Computed values

Calculations on a (110)-oriented Au<sub>4</sub>Ag<sub>3</sub>Al surface in P4/mmm (film 10.5 angstroms in thickness) with r²SCAN yield a mean nearest-neighbor separation of 2.762 Å, a slab thickness d between the centres of the outermost atoms of 9.052 Å and a shortest interatomic distance of 2.618 Å.

With r²SCAN, we obtain for the (100) surface of PdAu in Pmma (9.3 Å film) a mean nearest-neighbor separation of 2.801 Å, a slab thickness d between the centres of the outermost atoms of 7.096 Å and a shortest interatomic distance of 2.799 Å.

Calculations on the (110) surface of TiIr8 in I4/mmm (5.7 Å film) with r²SCAN yield a mean nearest-neighbor separation of 2.633 Å, a slab thickness d between the centres of the outermost atoms of 3.638 Å and a shortest interatomic distance of 2.628 Å.

With r2SCAN+D3(BJ), we obtain for a 2D slab of uranium difluoride dioxide (UO<sub>2</sub>F<sub>2</sub>) in R-3m (3L) a mean nearest-neighbor separation of 2.021 Å, a vertical height h between the lowest and highest atoms of 13.78 Å and an average interlayer spacing of 5.142 Å.

With PBEsol, we obtain for the (100) surface of Ti2Zn5Si in Pbam (10.9 Å film) a mean nearest-neighbor separation of 2.556 Å, a slab thickness d between the centres of the outermost atoms of 10.47 Å and a shortest interatomic distance of 2.473 Å.

Calculations on a (100)-oriented YbAu<sub>2</sub>Si<sub>2</sub> surface in I4/mmm (film 10.6 angstroms in thickness) with r²SCAN yield a mean nearest-neighbor separation of 2.557 Å, a slab thickness d between the centres of the outermost atoms of 8.881 Å and a shortest interatomic distance of 2.266 Å.

Calculations on a 2D slab of ordered MoS<sub>0.5</sub>Se<sub>0.5</sub>Te in C2/m (2L) with HSE06+D3 yield a mean nearest-neighbor separation of 2.515 Å, a vertical height h between the lowest and highest atoms of 10.06 Å and an average interlayer spacing of 6.510 Å.

Calculations on a (001)-oriented Ba<sub>2</sub>P surface in Fd-3m (film 16.4 angstroms in thickness) with r²SCAN yield a mean nearest-neighbor separation of 3.156 Å, a slab thickness d between the centres of the outermost atoms of 13.61 Å and a shortest interatomic distance of 3.094 Å.

With r²SCAN, we obtain for the (11-20) surface of InGaP2 in P3m1 (6.0 Å film) a mean nearest-neighbor separation of 2.381 Å, a slab thickness d between the centres of the outermost atoms of 4.537 Å and a shortest interatomic distance of 2.298 Å.

With r²SCAN, we obtain for the (001) surface of rutile TiO2 in P42/mnm (5.9 Å film) a mean nearest-neighbor separation of 1.797 Å, a slab thickness d between the centres of the outermost atoms of 4.661 Å and a shortest interatomic distance of 1.776 Å.

Calculations on a (110)-oriented Mg<sub>3</sub>La<sub>4</sub>Y surface in P4/mmm (film 8.2 angstroms in thickness) with r²SCAN yield a mean nearest-neighbor separation of 3.363 Å, a slab thickness d between the centres of the outermost atoms of 5.598 Å and a shortest interatomic distance of 3.319 Å.

Calculations on a (10-11) film of Fe3AlGe (about 8 Å thick (on the ordered crystal's own axes), with Zn for the outermost Al) with PBEsol yield a mean nearest-neighbor separation of 2.384 Å, a vertical height h between the lowest and highest atoms of 7.456 Å and a substituent–host nearest-neighbor distance in the film of 2.478 Å.

Calculations on a (11-20)-oriented V<sub>4</sub>AgGaC<sub>2</sub> surface in P-6m2 (film 7.2 angstroms in thickness) with r²SCAN yield a mean nearest-neighbor separation of 2.135 Å, a slab thickness d between the centres of the outermost atoms of 6.013 Å and a shortest interatomic distance of 1.868 Å.

Calculations on a 2D slab of CaSn<sub>2</sub>S<sub>5</sub> in Pmmn (1 ML) with r2SCAN+D3(BJ) yield a mean nearest-neighbor separation of 2.427 Å, a vertical height h between the lowest and highest atoms of 6.527 Å, a cell parameter a of 3.797 Å and a b-axis length of 6.506 Å.

With r²SCAN, we obtain for a (001)-oriented BaSrGe<sub>3</sub> surface in Cmcm (film 10.5 angstroms in thickness) a mean nearest-neighbor separation of 2.867 Å, a slab thickness d between the centres of the outermost atoms of 9.036 Å and a shortest interatomic distance of 2.445 Å.

Calculations on a (100)-oriented Co<sub>2</sub>NiAl surface in I-4m2 (film 3.6 angstroms in thickness) with PBEsol yield a mean nearest-neighbor separation of 2.343 Å, a slab thickness d between the centres of the outermost atoms of 2.246 Å and a shortest interatomic distance of 2.306 Å.

With r2SCAN+D3(BJ), we obtain for a 2D slab of yttrium tribromide (YBr<sub>3</sub>) in R-3 (2L) a mean nearest-neighbor separation of 2.797 Å, a vertical height h between the lowest and highest atoms of 9.589 Å and an average interlayer spacing of 6.397 Å.

With HSE06, we obtain for the (11-20) surface of MgYCuP2 in P3m1 (16.0 Å film) a mean nearest-neighbor separation of 2.507 Å, a slab thickness d between the centres of the outermost atoms of 14.27 Å and a shortest interatomic distance of 2.348 Å.

With PBEsol, we obtain for a (001)-oriented film of PdAu<sub>2</sub>Cu<sub>2</sub>Zn<sub>2</sub> (approximately 12 Å thick, indexed in the ordered unit cell, with In on the outermost Au sites) a mean nearest-neighbor separation of 2.629 Å, a vertical height h between the lowest and highest atoms of 11.87 Å and a substituent–host nearest-neighbor distance in the film of 2.757 Å.

Calculations on the (100) surface of LaSnSe in I4/mmm (6.3 Å film) with r²SCAN yield a mean nearest-neighbor separation of 2.937 Å, a slab thickness d between the centres of the outermost atoms of 4.515 Å and a shortest interatomic distance of 2.868 Å.

Calculations on a (100) film of Cs3Rb2I5 (about 8 Å thick ({211} on the underlying cubic axes), with Tl for the outermost Cs) with PBEsol yield a mean nearest-neighbor separation of 3.344 Å, a vertical height h between the lowest and highest atoms of 5.398 Å and a substituent–host nearest-neighbor distance in the film of 3.232 Å.

Calculations on a (11-20)-oriented CaZnSi surface in P6<sub>3</sub>/mmc (film 6.3 angstroms in thickness) with r²SCAN yield a mean nearest-neighbor separation of 2.583 Å, a slab thickness d between the centres of the outermost atoms of 4.517 Å and a shortest interatomic distance of 2.335 Å.

With r²SCAN, we obtain for a (110)-oriented Heusler ScCu<sub>2</sub>Ga surface in Fm-3m (film 10.8 angstroms in thickness) a mean nearest-neighbor separation of 2.604 Å, a slab thickness d between the centres of the outermost atoms of 9.015 Å and a shortest interatomic distance of 2.573 Å.

With r²SCAN, we obtain for a (001)-oriented Sr<sub>4</sub>RhPt surface in C2/c (film 8.3 angstroms in thickness) a mean nearest-neighbor separation of 2.968 Å, a slab thickness d between the centres of the outermost atoms of 6.646 Å and a shortest interatomic distance of 2.797 Å.

Calculations on a (010) film of TiCoAl4 (about 10 Å thick (on the ordered crystal's own axes), with Si for the outermost Al) with PBEsol yield a mean nearest-neighbor separation of 2.461 Å, a vertical height h between the lowest and highest atoms of 8.032 Å and a substituent–host nearest-neighbor distance in the film of 2.312 Å.

With HSE06, we obtain for a (11-20)-oriented LaZnPS surface in R-3m (film 8.6 angstroms in thickness) a mean nearest-neighbor separation of 2.545 Å, a slab thickness d between the centres of the outermost atoms of 7.488 Å and a shortest interatomic distance of 2.367 Å.

Calculations on the (100) surface of ZrTiSn in I4/mmm (4.0 Å film) with PBEsol yield a mean nearest-neighbor separation of 2.785 Å, a slab thickness d between the centres of the outermost atoms of 2.881 Å and a shortest interatomic distance of 2.630 Å.

With PBEsol, we obtain for a (010)-oriented film of Ru<sub>2</sub>PtGa<sub>3</sub> (approximately 13 Å thick, {110} in cubic notation, with iridium replacing the outermost ruthenium) a mean nearest-neighbor separation of 2.577 Å, a vertical height h between the lowest and highest atoms of 11.15 Å and a substituent–host nearest-neighbor distance in the film of 2.529 Å.

Calculations on a (100)-oriented Sr<sub>2</sub>ScO<sub>3</sub>F surface in P4/nmm (film 8.0 angstroms in thickness) with HSE06 yield a mean nearest-neighbor separation of 2.172 Å, a slab thickness d between the centres of the outermost atoms of 6.591 Å and a shortest interatomic distance of 1.930 Å.

With PBEsol, we obtain for the (110) surface of Hf4MnFe3 in P4/mmm (6.6 Å film) a mean nearest-neighbor separation of 2.611 Å, a slab thickness d between the centres of the outermost atoms of 4.487 Å and a shortest interatomic distance of 2.528 Å.

With PBEsol, we obtain for the (100) surface of NdPt in Cmcm (5.8 Å film) a mean nearest-neighbor separation of 2.835 Å, a slab thickness d between the centres of the outermost atoms of 3.699 Å and a shortest interatomic distance of 2.801 Å.

With PBEsol, we obtain for a (10-10)-oriented film of Sr<sub>5</sub>Mg (~12 Å slab cut parallel to {11-20} of the hexagonal parent structure, with Ba occupying the outermost Sr sites) a mean nearest-neighbor separation of 3.833 Å, a vertical height h between the lowest and highest atoms of 10.87 Å and a substituent–host nearest-neighbor distance in the film of 3.753 Å.